Calculated properties

1. Zr4PdP (P4/mcc): linear response in PBEsol electron-phonon coupling λ 0.52
2. Sr2AsCl (R-3m): HSE06 calculated band gap 2.0 eV